Computed values

initially clean anatase TiO2(101) after substitution of 0.9 O atoms per nm², each by 2 F, 1.16 nm² cell by r2SCAN+rVV10 -> ⟨q_Bader⟩, added F, CN_Ti = 2 -0.71 e, mean F-Ti bond distance for added F coordinated to 2 Ti 1.990 Å
gas-phase dissociative ionization e⁻ + SnF4(py) → SnF3(py) + F⁺ + 2 e⁻, py: pyridine by r2SCAN-D4//ωB97X-D3(BJ) (remark: not checked against measurements) -> thermochemical threshold at 0 K 22.30 eV
amorphous InGaZnO4 of low density (5.53 g/cm³), Zn atom (bonded to 4 O; 3.98 Å from the defect) at an O vacancy (charge 0; the missing O was bonded to 2 In and 1 Ga; nearest metals In at 1.9 Å, In at 2.0 Å, Ga at 2.9 Å, Zn at 3.9 Å and Zn at 4.0 Å) by HSE06 on r2SCAN geometries (remark: such values missed their lab check; a learned potential made the glass; the sign means little, as η is near 1) -> C_Q(⁶⁷Zn) 23.2 MHz
monoclinic HfO2, interstitial Au atom, net spin 0 μB at charge +1 and 1 μB at charge 0 by r2SCAN (remark: one charge is never the lowest (negative U)) -> configuration-coordinate difference ΔQ between the q = +1 and q = 0 equilibrium geometries 2.88 amu^½ Å, max. atomic displacement, +1/0 0.22 Å
added copper atom in amorphous SiO2 of low density, charge 0, mean over cells by r2SCAN+rVV10 on r2SCAN geometries (remark: not checked against measurements; the glass is a bond-switching model) -> ΔE‡ for 10 Å migration from the lowest-energy site 0.51 eV
β-Si3N4 (space group No. 176), N vacancy, charge +2, spin 1/2, on the N site with 3 Si at a mean 1.73 Å, about Cs symmetry by DD-PBE0 on HSE06 geometries (remark: this charge is never the stable one) -> net unpaired spin on all nitrogen atoms combined 0.35 electrons, net unpaired spin on all silicon atoms combined 0.65 electrons
the gas-phase abstraction RhCl(CO)2 + SiH3 → Rh(CO)2 + SiH3Cl by PBE0-D3(BJ)//ωB97X-D3(BJ) (remark: the same calculation in ωB97M-V missed its lab check on activation energies; the saddle lies below the separated products) -> doublet TS enthalpy relative to isolated reactants (T = 298 K) -141.1 kJ/mol
dangling bond on an As atom back-bonded to two Ga atoms close to the As-terminated GaAs(001)/Al2O3 interface, 0.7 Å into the GaAs from interface 1, the upper As-terminated (001) face of GaAs against Al2O3, total charge 0, reaction: As• + H2 → As-H + H by HISS (remark: one path at one site in one model; the released atom ends up bonded, not free; not checked against measurements) -> IS energy referenced to the separated reactants, neutral dangling bond and gas-phase H2 0.17 eV, reaction energy referenced to isolated reactants, with the products fully separated 1.61 eV